Computed values

cubic CoBeP in F-43m, No. 216 by r²SCAN → volumetric mass density 4.96 g/cc, cohesive energy per atom 4.18 eV per atom, DOS at E_F 0.627 per eV per atom
cubic MoIrAl in F-43m, No. 216 by r2SCAN+D4 → volumetric mass density 10.26 g/cc, signed distance to the hull of all other phases (positive above) 275 meV/atom, DOS at E_F 0.12 per eV per atom
KAgBi in P-6m2 by r²SCAN → volumetric mass density 6.74 g/cc, signed distance to the hull of all other phases (positive above) 113 meV/atom, cohesive energy per atom 2.21 eV per atom, DOS at E_F 0.27 per eV per atom
rhombohedral vanadium(III) oxybromide in R-3m, No. 166 by r2SCAN+rVV10 → volumetric mass density 5.11 g/cc, signed distance to the hull of all other phases (positive above) 50 meV/atom; vs expt.: VOBr (Pmmn): density = 4.53 g/cm³ (X-ray density)